{"formula": "bare TiN(100)", "case": "reaction [CH3O]* + HfCl4 → Cl* + [CH3O]HfCl3 at a full inhibitor layer of trimethoxy(propyl)silane (bound by Si(nPr)(OMe)3 → SiC5H13O2* + CH3O*; 1.7 per nm²), 1.78 nm² cell, gas at 10 Pa", "xc": "transition-state theory on r2SCAN+rVV10", "remark": "not checked against measurements; from a constrained structure, not a true saddle; its electronic state is in doubt; the top may be a constrained point on the way into the layer; with estimated vibrations", "base-10 logarithm of the Arrhenius A factor for reaction from the adsorbed precursor state in s⁻¹ at 250 °C": 11.6, "log10(k/s⁻¹) from the adsorbed state at 250 °C": 10.7}
{"formula": "reaction MoH2Cp2* + H* → MoH2(Cp)* + CpH* on Mo(110) precovered with 11.4 H per nm²", "case": "1.75 nm² cell", "xc": "rev-vdW-DF2", "remark": "this method missed its lab check on clean surfaces' barriers; an adsorbed state may be short-lived; the barrier may be far too high, as the path may not begin at the reactant's lowest pose; the barrier may be too low, as DFT didn't follow the whole path; DFT didn't follow the whole path", "activation barrier from reactants adsorbed at infinite separation [eV]": 1.77}
{"formula": "Bi substituting for Al at the Σ7 (321)[-111] symmetric tilt grain boundary in fcc Al", "case": "one Bi atom per 0.30 nm² of boundary, pulled along its normal at 0 K with the lateral lattice held, 52-site bicrystal 4.9 Å across at its narrowest with boundaries 14 Å apart, strain counted from the clean bicrystal's length", "xc": "DFT-r2SCAN", "remark": "a rearranged structure's, as it gave way in part first, so it may depend much on the loading steps", "distance between the Al-Al neighbours that the load stretches most (at the highest stress) [Å]": 5.65, "radius of the largest void, to the nearest nucleus (at the highest stress) [Å]": 2.6, "largest lateral slip between neighbouring atoms (at the highest stress) [Å]": 2.4}
{"formula": "gas-phase reaction WF5(OSiMe3) → WF5 + OSiMe3", "xc": "ωB97M(2)//PBE0-D3(BJ)", "remark": "not checked against measurements", "bond strength as the dissociation enthalpy at T = 298 K [kJ/mol]": 460.7}
{"formula": "amorphous In-Ga-Zn-O (In:Ga:Zn = 1:2:1)", "case": "O atom (bonded to 3 Ga at 1.83 to 1.95 Å), defect-free, quenched sample 3", "xc": "HSE06 on r2SCAN geometries", "remark": "such values missed their lab check; a learned potential made the glass", "oxygen-17 quadrupolar coupling C_Q [MHz]": 7.08}
{"formula": "ZrIrSn", "sg": "P-62c", "case": "r2SCAN structure", "xc": "LAK + Boltzmann transport with a constant relaxation time", "remark": "the same calculation in r2SCAN missed its lab check on Hall coefficients for a constant mean free path; so anisotropic that a polycrystal's value can lie far from the mean", "low-field ordinary Hall constant at 295 K for a field applied along the a direction (positive if hole-like) [×10⁻¹⁰ m³/C]": 0.303, "initial slope dρ_H/dB of the ordinary Hall resistivity at 295 K for B ∥ c (negative if electron-like) [×10⁻¹⁰ m³/C]": -6.91, "ordinary ⟨RH⟩ (295 K, B → 0, orientation average) [×10⁻¹⁰ m³/C]": -2.10}
{"formula": "initially bare MgO(100), after replacing 2.8 O per nm² by 2 Br each", "case": "1.41 nm² cell", "xc": "HSE06//r2SCAN+rVV10", "remark": "a rebuilt layer, which a real surface needn't reach", "valence band maximum of the slab's upper half relative to vacuum [eV]": -7.75, "LUMO level of the upper half of the slab relative to vacuum [eV]": -2.69}
{"formula": "clean Si(001)-2x1", "case": "reaction GeH3C4H9(g) → GeH2C4H9* + H* (dissociative adsorption) at the two atoms of one dimer (bare Si and bare Si), 2.36 nm² cell", "xc": "transition-state theory on r2SCAN+rVV10", "remark": "this method missed its lab check on barriers", "log10(k/s⁻¹) from the adsorbed state at 400 °C": 10.0, "log10(k/s⁻¹) from the adsorbed state at 600 °C": 10.5, "log10(k/s⁻¹) from the adsorbed state at 800 °C": 10.8, "log10(k/s⁻¹) from the adsorbed state at 1000 °C": 11.0}
{"formula": "lithium–tungsten neutral-atom pair in isolation", "case": "lowest electronic state found, relative to the separate atoms", "xc": "scalar-relativistic r2SCAN", "remark": "not checked against measurements; lacks spin-orbit coupling, which matters here", "potential energy of interaction with the atoms 2.2 Å apart [eV]": -0.733}
{"formula": "amorphous In-Ga-Zn-O (In:Ga:Zn = 3:1:2)", "case": "Ga atom (bonded to 4 O; 3.27 Å from the defect) at an O vacancy holding two H (charge 0; as two H on metals; the missing O was bonded to 2 In and 1 Ga; nearest metals Ga at 1.8 Å, In at 2.1 Å, In at 2.4 Å, Ga at 3.4 Å and Zn at 3.5 Å)", "xc": "DFT-r2SCAN", "remark": "not checked against measurements; a learned potential made the glass; with the core hole its sign may differ", "initial-state Ga 1s core-level binding energy shift relative to the Ga average in the defect-free film [eV]": -0.03, "initial-state gallium 1s core-electron binding energy minus that of the same atom without the defect [eV]": 0.04}
{"formula": "borosilicate glass (BSG) with 4 B atoms per 15 Si atoms (Si₃₀B₈O₇₂ cell)", "case": "reaction B-O + H2O → B-OH + H-O of one molecule with one B-O bond, mean over 3 typical bonds", "xc": "PBE0-D3(BJ) on r2SCAN+rVV10 geometries", "remark": "the same calculation in r2SCAN+rVV10 missed its lab check on reaction energies; the glass is a bond-switching model", "reaction energy relative to the gas-phase molecule and the pristine glass (negative = exothermic) [eV]": -0.19}
{"formula": "reaction ZrCl₃(OSiH₃)(g) + e⁻ → ZrCl₂(OSiH₃)⁻(g) + Cl(g)", "xc": "PBE0-D3(BJ)//ωB97X-D3(BJ)", "remark": "not checked against measurements", "thermochemical onset at 0 K [eV]": 3.93}